PET-MAD-S 1.6 (machine-learned potential) gives InGaPSb (P3m1) (+2% biaxial strain in the (0001) plane, other dimensions held) an energy relative to the unstrained cell of 7.471 meV/atom and a mean in-plane stress, positive in tension of 2.081 GPa.

MACE-MPA-0 (machine-learned potential) gives cubic Sn3Bi2 (Pn-3m, no. 224) (uniaxial [111] strain of +4.5%, laterally clamped) an energy relative to the unstrained cell of 7.018 meV/atom and a uniaxial stress, positive in tension of 1.262 GPa.